Simulation summary

At the ωB97X-D3(BJ) level, the gas-phase reaction HfCpCl3 + cyclo[OSiH2OSiH2OSiH2OSiH2] → Hf(OSiH2OSiH2OSiH2OSiH2Cl)CpCl2 (second reactant: a molecular model of a siloxane ring of four Si; surface modeled: silica) shows a transition-state entropy at 298 K and 1 bar (relative to the separated reactants, singlet path) of -229.1 J/(mol K) and a zero-point contribution to the transition-state enthalpy (relative to the separated reactants, singlet path) of 5.8 kJ/mol.
According to ωB97X-D3(BJ), the gas-phase addition MoOF4 + BH3 → MoH(BH2O)F4 has an entropy of the singlet transition state for step 1 of 2 relative to the separated reactants at 298 K and 1 bar of -132.1 J/(mol K) and a change in zero-point energy from the free reactants to the transition state of step 1 of 2 on the singlet surface of 11.0 kJ/mol.
According to ωB97X-D3(BJ), vapor-phase HCHO addition to MoO₂Cl₂ producing Mo(HCOO)(OH)Cl₂ has a transition-state entropy at 298 K and 1 bar (relative to the separated reactants, triplet path, step 1 of 2) of -145.6 J/(mol K) and a zero-point contribution to the transition-state enthalpy (relative to the separated reactants, triplet path, step 1 of 2) of 4.6 kJ/mol.
According to ωB97X-D3(BJ), the gas-phase oxidative addition of SiH₂Cl₂ to RhCl(CO) to form Rh(SiH₂Cl)Cl₂(CO) has an entropy of the singlet transition state for step 1 of 2 relative to the separated reactants at 298 K and 1 bar of -168.7 J/(mol K) and a change in zero-point energy from the free reactants to the transition state of step 1 of 2 on the singlet surface of 4.2 kJ/mol.
According to ωB97X-D3(BJ), the gas-phase ligand exchange Pt(CH3)3Cp + AlH3 → PtH(CH3)2Cp + AlH2(CH3) has an entropy of the singlet transition state for step 1 of 2 relative to the separated reactants at 298 K and 1 bar of -181.6 J/(mol K) and a change in zero-point energy from the free reactants to the transition state of step 1 of 2 on the singlet surface of 11.4 kJ/mol.
According to ωB97X-D3(BJ), the gas-phase oxidative addition Co(CH2CHCH2)(CO)2 + H2 → CoH2(CH2CHCH2)(CO)2 has an entropy of the singlet transition state for step 2 of 2 relative to the separated reactants at 298 K and 1 bar of -122.9 J/(mol K) and a change in zero-point energy from the free reactants to the transition state of step 2 of 2 on the singlet surface of 14.3 kJ/mol.
At the ωB97X-D3(BJ) level, vapor-phase NH₃ addition to WO₂Cl₂ producing W(NH₂O)(OH)Cl₂ shows an entropy of the singlet transition state for step 2 of 2 relative to the separated reactants at 298 K and 1 bar of -147.3 J/(mol K) and a change in zero-point energy from the free reactants to the transition state of step 2 of 2 on the singlet surface of 4.8 kJ/mol.
At the ωB97X-D3(BJ) level, the ligand-exchange pathway from TiF₄ + AlH₃ to TiHF₃ + AlH₂F in the gas phase shows an entropy of the singlet transition state for step 2 of 2 relative to the separated reactants at 298 K and 1 bar of -143.4 J/(mol K) and a change in zero-point energy from the free reactants to the transition state of step 2 of 2 on the singlet surface of 15.4 kJ/mol.